DFT results

BEEF-vdW gives a (001)-oriented tetragonal Mo₃Ge₂Si₄ surface (space group No. 139) (slab thickness = 11.9 Å) a workfunction of 4.78 eV. DFT-PBEsol gives a (110) surface slab of BaPdS₂ (thickness ~11 Å, Sr replacing the outermost Ba atoms) a mean NN distance of 2.509 Å, a thickness excluding van der Waals radii of 9.366 Å and a first-neighbor distance from a substitutional site to the film's host atoms of 2.894 Å. DFT-r2SCAN predicts that the (100) surface of CsAlTe2 (space group I4/mcm) (9.0 Å film) has an electron affinity of 2.68 eV. DFT-r2SCAN predicts that Ta substituting for Mo in V2MoAl (space group P42/mmc) (1 in 8) has a substitution energy E_sub of 0.41 eV. DFT-r2SCAN predicts that a (001)-oriented monoclinic Ir₂NiGe₄ surface (space group No. 12) (slab thickness = 11.1 Å) has a workfunction of 4.77 eV. DFT-PBEsol gives a neutral P-on-Pb antisite in KPbP (space group P63mc) (24-atom cell, from the pure elements) an energy of formation of 0.60 eV. PET-OMat-S (machine-learned potential) gives Ca2Ru4B2Sn3Si (space group I4mm) a volume per atom of 17.9 A^3/atom. MS-PBEl gives Ni_{Hg} in cubic HgTe (space group No. 216) (on 1 of 16 sublattice sites) (remark: doubtful: the moment doesn't fit the electron count, so bands are partly filled on this k-mesh) a net μ_spin per cell of 1.24 μB and a largest on-site spin moment of 0.822 μB. DFT-HSE06 predicts that Ta substituting for Zr in Zr4NbGa3 (space group I4/mcm) (6.25% Ta) has a density of states N(E) averaged over approximately EF ± 0.4 eV of 0.716 states/eV per atom. DFT-r2SCAN gives orthorhombic In₃N₂P (space group No. 36) an a-axis length of 3.740 Å, a b lattice parameter of 19.61 Å and a lattice parameter c of 6.070 Å. HISS predicts that a (110)-oriented tetragonal Y₂IrIn surface (space group No. 123) (slab thickness = 12.1 Å) has a workfunction of 3.62 eV. DFT-r2SCAN predicts that the (110) surface of Hf2Pd3Ag (space group P4mm) (9.7 Å film) has a mean NN distance of 2.709 Å, a distance between the top and bottom atomic planes of the slab of 7.486 Å and a separation of the closest pair of atoms of 2.653 Å. DFT-PBEsol gives a (101̄0)-oriented hexagonal Ta₂RuFe₃ surface (space group No. 194) (slab thickness = 4.1 Å) a magnetic moment of 1.05 μB/atom. DFT-PBEsol gives neutral V_{Si} in orthorhombic MgRhSi₂ (space group No. 63) (32-atom supercell) a density of states N(E) averaged over approximately EF ± 0.4 eV of 0.309 states/eV per atom. DFT (LDA) gives neutral V_{Cu} (next to 8 Cu and 2 Si) in triclinic CaCu₁₁Si (space group No. 2) (26-atom supercell) a density of states N(E) averaged over approximately EF ± 0.4 eV of 0.331 states/eV per atom. DFT-r2SCAN gives S substituting for O (site 4 of 8) in Ca3LaTi4O12 (space group Pm) (1 in 24) an a-axis length of 5.454 Å, a b lattice parameter of 7.981 Å, a lattice parameter c of 5.449 Å, a mean dopant–neighbour distance over the 2 closest atoms of 2.284 Å and a ΔV_atom/V_atom of 3.416 %.